r2SCAN gives the Ge(001)/MoPt2Si3 interface an interfacial energy γ of 0.70 J m-2.